DFT results

near-interface Si dangling bond with two C and one N back-bonds at nitrided SiO₂ on 4H-SiC(11-20), Δz = 0.7 Å into 4H-SiC from interface 2
functional: TASK
remark: one site in one model; shallow levels aren't counted
trap charge state in equilibrium with E_F at E_v of 4H-SiC: 1 e
q at E_F = E_CBM (4H-SiC): -1 e

a Si dangling bond (backed by three C) near the interface of Al2O3 on 4H-SiC(0001), 0.9 Å into the 4H-SiC from interface 1, the Si face, (0001), of 4H-SiC against Al2O3
functional: HSE06 hybrid DFT
remark: one site in one model; shallow levels aren't counted
trap charge state in equilibrium with E_F at E_v of 4H-SiC: 1 e
q at E_F = E_CBM (4H-SiC): -1 e